Compound  Space group  Case  Method  Result
La5Ag2Sb  I4/mcm  neutral missing lanthanum atom (12-fold site), 32-atom supercell, elemental reference states  GGA-PBEsol  defect formation enthalpy ΔH_f 1.23 eV
IrPTe  Pca21  (010)-oriented surface, t_film = 18.2 Å  HISS  VBM depth below vacuum 5.63 eV